[r²SCAN ΔSCF on r²SCAN+rVV10 geometries] a-SiO2 (4.1 OH/nm²), Cl atom (in C3H7ClSi; bonded to Si; accepting an H bond from O) of the adsorbed product of the step O-H* + O-Si(nPr)Cl2* → (O)2Si(nPr)Cl* + HCl (earlier: Si(nPr)Cl3 binds at O-H and loses Cl as HCl), 0.69 nm⁻² coverage (remark: not checked against measurements; one small patch, and a learned potential made the glass; the surface is metastable, as it has a lower form; the product may have lower forms): core-level Cl 2p3/2 binding-energy shift (relative to Cl bonded to Si in gaseous Si(nPr)Cl3) = -0.15 eV, initial-state part of the Cl 2p3/2 shift (relative to Cl bonded to Si in gaseous Si(nPr)Cl3) = 0.39 eV, final-state (screening) part of the Cl 2p3/2 shift (relative to Cl bonded to Si in gaseous Si(nPr)Cl3) = -0.54 eV
[r²SCAN ΔSCF on r²SCAN+rVV10 geometries] bare Ru(0001), Cl atom (bonded to Zr, and to Ru of the surface; one of 2 alike) of intact adsorbed ZrCl4, coverage 0.99 per nm² (remark: not checked against measurements): core-level Cl 2p3/2 binding-energy shift (relative to Cl bonded to Zr in gaseous ZrCl4, after adding the adsorbate-free surface's work function) = -2.33 eV, initial-state part of the Cl 2p3/2 shift (relative to Cl bonded to Zr in gaseous ZrCl4, after adding the adsorbate-free surface's work function) = 0.16 eV, final-state (screening) part of the Cl 2p3/2 shift (relative to Cl bonded to Zr in gaseous ZrCl4, after adding the adsorbate-free surface's work function) = -2.49 eV